DFT results

With DFT (r2SCAN), we obtain for the neutral Vac(O) defect (5-fold site) in orthorhombic TcSrO₃ (Imma) (30-atom cell) a density of states within about 0.4 eV of the Fermi level of 0.486 states/eV per atom. With hybrid DFT (HSE06), we obtain for the neutral Srᵢ defect in tetragonal Al₄Au₃MgSr₂ (P4̄m2) (30-atom cell) a density of states within about 0.4 eV of the Fermi level of 0.364 states/eV per atom. Calculations on Fe6BSi2 (P-62m) with hybrid DFT (HSE06) yield a density of states within about 0.4 eV of the Fermi level of 0.251 states/eV per atom, a spin polarisation near the Fermi level of -54.49 % and a largest spin moment on one atom of 2.656 μB. With hybrid DFT (HSE06), we obtain for the Cu(Ge) defect in trigonal Ga₃CoSc₃Ge₂ (P31m) (1 in 6) a density of states within about 0.4 eV of the Fermi level of 0.217 states/eV per atom. With DFT (LDA), we obtain for the Zr(Hf) defect in rhombohedral TiNb₂Hf₂C₅ (R3̄m) (25% Zr) a density of states within about 0.4 eV of the Fermi level of 0.266 states/eV per atom. Calculations on Cu2HfAs2 (P-3m1) with DFT-PBEsol yield a density of states within about 0.4 eV of the Fermi level of 0.202 states/eV per atom. With DFT-PBEsol, we obtain for the Hf(V) defect in orthorhombic CoVAs (Pnma) (1 in 8) a density of states within about 0.4 eV of the Fermi level of 0.862 states/eV per atom, a spin polarisation near the Fermi level of 18.65 %, a net spin moment of the cell of 5.394 μB and a largest spin moment on one atom of 0.704 μB. Calculations on monoclinic ZrHfMg₂Sb₄ (P2/m) with hybrid DFT (HSE06) yield a density of states within about 0.4 eV of the Fermi level of 0.200 states/eV per atom. With AM05, we obtain for Mg4PbP2As2 (P4/mmm) a density of states within about 0.4 eV of the Fermi level of 0.497 states/eV per atom. With r²SCAN+SOC, we obtain for the neutral Pdᵢ defect in monoclinic PdBa₄SeI₂ (P2/m) (32-atom cell) a density of states within about 0.4 eV of the Fermi level of 0.598 states/eV per atom. With BEEF-vdW, we obtain for tetragonal CoRhW₂ (I4/mmm) a density of states within about 0.4 eV of the Fermi level of 0.625 states/eV per atom. With SOGGA, we obtain for the neutral Vac(Fe) defect (site 3 of 3) in tetragonal IrFe₃Sr₄Si₄ (P4̄m2) (24-atom cell) a density of states within about 0.4 eV of the Fermi level of 0.822 states/eV per atom. With DFT-PBEsol, we obtain for the Au(Y) defect in cubic yttrium hexaboride (YB₆) (Pm3̄m) (1 in 4) a density of states within about 0.4 eV of the Fermi level of 0.126 states/eV per atom. Calculations on tetragonal Ni₄TaP₂ (P4₂/mnm) with DFT-PBEsol yield a density of states within about 0.4 eV of the Fermi level of 0.638 states/eV per atom, a shear modulus (Hill average) of 94.21 GPa, a Young's modulus (Hill average) of 250.3 GPa, an elastic constant C11 of 350.6 GPa, an elastic constant C12 of 171.4 GPa and an elastic constant C13 of 199.0 GPa. With r²SCAN+SOC, we obtain for the Ga(Zn) defect in tetragonal Ni₂ZnSe₄ (I4₁/amd) (1 in 4) a density of states within about 0.4 eV of the Fermi level of 0.619 states/eV per atom. Calculations on the Ga(Zn) defect in monoclinic Zn₄Pd₄La₃ (C2/m) (1 in 12) with DFT-PBEsol yield a density of states within about 0.4 eV of the Fermi level of 0.551 states/eV per atom. Calculations on the neutral Vac(Te) defect in trigonal PtSc₆Te₂ (P31m) (27-atom cell) with DFT-PBEsol yield a density of states within about 0.4 eV of the Fermi level of 1.169 states/eV per atom. With hybrid DFT (HSE06), we obtain for tetragonal NbSiSb (P4/nmm) a density of states within about 0.4 eV of the Fermi level of 0.159 states/eV per atom. With HSEsol, we obtain for the Sn(Al) defect in AlTi₂C MAX phase (12.5% Sn) a density of states within about 0.4 eV of the Fermi level of 0.262 states/eV per atom. Calculations on the neutral Vac(Bi) defect in monoclinic BiLa₄As₂Te (P2/m) (32-atom cell) with DFT (LDA) yield a density of states within about 0.4 eV of the Fermi level of 0.431 states/eV per atom. With hybrid DFT (HSE06), we obtain for Cr substituting for W in W3Ag (Pm-3m) (1 in 24) a density of states within about 0.4 eV of the Fermi level of 0.449 states/eV per atom. Calculations on the Pb(Al) defect (next to 8 Al and 6 Mo) in tetragonal Al₃Mo₄ (I4/mmm) (1 in 15) with vdW-DF3-opt1 yield a density of states within about 0.4 eV of the Fermi level of 0.531 states/eV per atom. Calculations on tetragonal AlIn₃La₁₂ (P4/mmm) with BEEF-vdW yield a density of states within about 0.4 eV of the Fermi level of 1.343 states/eV per atom. With DFT (r2SCAN), we obtain for the Ti(Nb) defect (14-fold site) in tetragonal Nb₈N (P4₂/mnm) (1 in 32) a density of states within about 0.4 eV of the Fermi level of 0.899 states/eV per atom.